- CaGa3Si [I4mm], (100) face, slab thickness = 9.0 Å: PBE density of states within about 0.2 eV of the Fermi level 0.281 states/eV per atom
- MnGe [P213], (001) face, slab thickness = 9.2 Å: LDA mean distance to the nearest neighbour 2.365 Å, distance between the film's outermost nuclei 7.836 Å, shortest distance between two atoms 2.331 Å
- RuNi3N [C2/m], (010) face, slab thickness = 8.9 Å: r²SCAN+rVV10 work function 5.00 eV
- Te, film with its surfaces parallel to the (100) planes, ~11 Å thick, outermost Te replaced by Se: r²SCAN+D3(BJ)+SOC work function 5.09 eV
- Sc2Ge2S5 [P-3m1]: rev-vdW-DF2 energy of formation -1.26 eV per atom
- MoFe2B4 [Immm], (001) face, slab thickness = 18.8 Å: r²SCAN density of states within about 0.2 eV of the Fermi level 0.384 states/eV per atom, spin polarisation near the Fermi level -43.52 %, largest spin moment on one atom 2.128 μB
- Hf3Zr3C2N4 [Pm]: LDA density of states within about 0.4 eV of the Fermi level 0.274 states/eV per atom
- GaLuO3 [Cm]: r²SCAN (remark: doubtful) hole mass (harmonic mean over directions) 1.252 m_e